crystal & case & functional & WF [eV] \\
\hline
Ta$_2$BSe$_2$ & two-dimensional crystal & HSE & 5.29 \\